Computed values

DD-RSH-CAM predicts that Co on Sr's site in cubic SrTiO3 (Pm-3m) has a nearest-neighbour Co–O distance, charge state +3 of 1.85 Å, a distance of the Co atom from the lattice site, charge +3 of 1.02 Å, a nearest-neighbour Co–O distance, charge state +2 of 1.89 Å, a distance of the Co atom from the lattice site, charge +2 of 1.07 Å, a nearest-neighbour Co–O distance, charge state 0 of 2.04 Å and a distance of the Co atom from the lattice site, charge 0 of 0.92 Å. DD-RSH-CAM predicts that the point defect Co_Ge in alpha-quartz germanium dioxide (remark: this charge state isn't settled) has a nearest-neighbour Co–O distance, charge state -1 of 1.82 Å, a distance of the Co atom from the lattice site, charge -1 of 0.06 Å, a nearest-neighbour Co–O distance, charge state -2 of 1.93 Å and a distance of the Co atom from the lattice site, charge -2 of 0.13 Å.